monoclinic SiNBr [P21/c, #14] | rev-vdW-DF2 | net magnetic moment μ 0.00 Bohr magnetons per atom
monoclinic CuTaWO7 [C2/c, #15] | r²SCAN+rVV10 | net magnetic moment μ 0.00 Bohr magnetons per atom
triclinic BiOsO4 [P-1, #2] | r²SCAN | net magnetic moment μ 0.00 Bohr magnetons per atom
monoclinic Y2Sc2ZrP3 [P21/c, #14] | r²SCAN (remark: the magnetic order is undecided) | net magnetic moment μ 0.00 Bohr magnetons per atom
monoclinic GdCu3O3 [P2/c, #13] | r²SCAN+rVV10 | net magnetic moment μ 0.00 Bohr magnetons per atom
tetragonal Fe2PdS4 [P-4m2, #115] | r²SCAN+rVV10 | net magnetic moment μ 0.15 Bohr magnetons per atom
monoclinic Mg3Al3N5 [Pc, #7] | HSE06 | net magnetic moment μ 0.00 Bohr magnetons per atom
monoclinic Ca3La2N4 [C2/m, #12] | r²SCAN | net magnetic moment μ 0.00 Bohr magnetons per atom
orthorhombic HfTi2O6 [Fddd, #70] | r²SCAN | net magnetic moment μ 0.00 Bohr magnetons per atom
monoclinic Zn3AlCrN4 [P2/m, #10] | r²SCAN | net magnetic moment μ 0.00 Bohr magnetons per atom
orthorhombic Sr5C2Te [Cmmm, #65] | r²SCAN | net magnetic moment μ 0.00 Bohr magnetons per atom
trigonal Cr2WSe5 [P312, #149] | r²SCAN+rVV10 (remark: the magnetic order is undecided) | net magnetic moment μ 0.75 Bohr magnetons per atom
monoclinic Ag4Cr5V3Se16 [P2/m, #10] | r²SCAN+rVV10 | net magnetic moment μ 0.64 Bohr magnetons per atom
monoclinic TiSnWO7 [P21/c, #14] | r²SCAN+rVV10 | net magnetic moment μ 0.00 Bohr magnetons per atom
orthorhombic CaCuO2 [Cmmm, #65] | r²SCAN+U | net magnetic moment μ 0.00 Bohr magnetons per atom
monoclinic Mn8Si [P21/m, #11] | r²SCAN | net magnetic moment μ 0.13 Bohr magnetons per atom